First-principles data

At the MS1 level, a neutral vacancy on the sulfur sublattice (site 1 of 7) in Hf₃ZrS₇Se (space group Pm, monoclinic) (24-atom supercell, elemental reference states) (remark: doubtful: it includes the strain energy of another functional's geometry) shows a defect formation enthalpy ΔHf of 4.1 eV. At the DFT (PBEsol) level, a neutral platinum interstitial in LaPtAlO₆ (space group P312, trigonal) (27-atom supercell, elemental reference states) shows a defect formation enthalpy ΔHf of -1.8 eV. According to hybrid DFT (HSE06), a neutral vacancy on the rubidium sublattice in Rb₂Li₂ZrTe₄ (space group C2, monoclinic) (36-atom supercell, elemental reference states) (remark: doubtful: it includes the strain energy of another functional's geometry) has a defect formation enthalpy ΔHf of 3.3 eV. At the r2SCAN+rVV10 level, neutral copper in an interstitial position in RaB₂PbO₆ (space group R3̄, rhombohedral) (30-atom supercell, elemental reference states) (remark: doubtful: it includes the strain energy of another functional's geometry) shows a defect formation enthalpy ΔHf of 1.5 eV. At the hybrid DFT (HSE06) level, neutral antisite yttrium on the aluminum sublattice in YNb₂Al₄ (space group I4/mmm, tetragonal) (28-atom supercell, elemental reference states) (remark: doubtful: it includes the strain energy of another functional's geometry) shows a defect formation enthalpy ΔHf of 2.8 eV. At the DFT (PBEsol) level, a neutral vacancy on the palladium sublattice in UPdSb₂ (space group P4/nmm, tetragonal) (32-atom supercell, elemental reference states) shows a defect formation enthalpy ΔHf of 1.1 eV. According to LAK, a neutral Mg vacancy (site 5 of 5) in CaMg14Hf (space group P4/mmm) (32-atom cell, from the pure elements) (remark: doubtful: it includes the strain energy of another functional's geometry) has a defect formation enthalpy ΔHf of 1.1 eV. At the DFT (r2SCAN) level, a neutral vacancy on the hafnium sublattice (15-fold site) in Hf₁₀PtSb₅ (space group C2, monoclinic) (32-atom supercell, elemental reference states) shows a defect formation enthalpy ΔHf of 1.9 eV. According to DFT (r2SCAN), a neutral Y vacancy (5-fold site) in Y8CTe3S3 (space group R-3m) (30-atom cell, from the pure elements) has a defect formation enthalpy ΔHf of 1.9 eV. At the DFT (r2SCAN) level, a neutral Al-on-Ta antisite in TaIrCoAl (space group P4mm) (32-atom cell, from the pure elements) shows a defect formation enthalpy ΔHf of 0.1 eV. At the DFT (r2SCAN) level, a neutral vacancy on the aluminum sublattice in Ga₂Al₂AsSb₃ (space group Pmm2, orthorhombic) (32-atom supercell, elemental reference states) shows a defect formation enthalpy ΔHf of 3.1 eV. According to rVV10, a neutral vacancy on the sulfur sublattice (site 5 of 5) in TaW₃S₅Se₃ (space group Pm, monoclinic) (24-atom supercell, elemental reference states) has a defect formation enthalpy ΔHf of 3.0 eV.